Simulation summary

the (411) twin boundary in C11b MoSi2
functional: RPBE
remark: not checked against measurements; may not be converged; the cut leaves faces that lie above the crystal's plain ones
separation work: 3.02 J/m2

Σ17 (530) symmetric grain boundary with tilt axis [001] in fcc-Rh
functional: GGA-PBEsol
remark: not checked against measurements
separation work: 4.29 J/m2

the Σ79 (11 1 6)[11-2] symmetric tilt grain boundary in bcc W
functional: RPBE
remark: not checked against measurements
separation work: 4.27 J/m2

Σ59 (553)[1-10] symmetric tilt grain boundary in rock-salt TiC
functional: RPBE
remark: not checked against measurements
separation work: 4.32 J/m2

Σ85 (760)[001] symmetric tilt grain boundary in fcc Cu
functional: GGA-PBEsol
remark: not checked against measurements; a lower structure may exist; may depend on the cell's size
separation work: 3.50 J/m2

WC-type WC (32-53) twin boundary
functional: r²SCAN
remark: not checked against measurements
separation work: 4.86 J/m2

(102)[010] symmetric tilt GB in C11b-structured WSi2
functional: GGA-PBEsol
remark: not checked against measurements; a lower structure may exist
separation work: 3.24 J/m2

the Σ3 (55-1)/(117)[1-10] asymmetric tilt grain boundary in diamond-cubic Ge
functional: GGA-PBEsol
remark: not checked against measurements; may not be converged; may depend on the cell's size
separation work: 1.77 J/m2